Computed values

[HSE06-D3(BJ)//r2SCAN+rVV10] otherwise clean Si(001)-2×1, reaction I* + H* → HI(g) (recombinative desorption) at neighbouring atoms of two dimers in one row (Ge-I and Ge-H), 2.36 nm² cell (remark: not checked against measurements; a state with two lone dangling bonds may have a lower, spin-polarized form): reaction energy (to the separated products) = 2.19 eV
[r2SCAN+rVV10] amorphous-phase Al2SiO5, reaction Si-O + HF → Si-F + H-O of one molecule with one Si-O bond, at one 1.57 Å bond picked for a low transition state, with the attacked Si bonded to 4 O, and the leaving O to 1 Si and 1 Al at an angle of 121° to the bond (remark: this method missed its lab check on reaction energies; a learned potential made the glass; other bonds change too; the search is unsure in glasses with a metal; the attacked bond doesn't fully break): reaction energy (from the free gas and the empty glass, negative if favourable) = -0.75 eV